DFT results

| crystal | system | method | result |
|---|---|---|---|
| gaseous ZnMe(NSi2H6) | name: (disilylamido)(methyl)zinc | ωB97M-V//ωB97X-D3(BJ) | Zn 4s share of the extra electron's orbital in the relaxed anion 44 %; C 2p share of the extra electron's orbital in the relaxed anion 11 %; Si 3p share of the extra electron's orbital in the relaxed anion 4 %; C 2s share of the extra electron's orbital in the relaxed anion 4 %; N 2p share of the extra electron's orbital in the relaxed anion 4 %; share of the extra electron's orbital in the relaxed anion that lies outside the free atoms' occupied shells 27 % |
| gaseous ZnI | name: zinc monoiodide | ωB97M-V//ωB97X-D3(BJ) | Zn 4s share of the extra electron's orbital in the relaxed anion 50 %; I 5p share of the extra electron's orbital in the relaxed anion 44 %; share of the extra electron's orbital in the relaxed anion that lies outside the free atoms' occupied shells 5 %; root-mean-square radius of the extra electron's orbital in the relaxed anion 2.5 Å |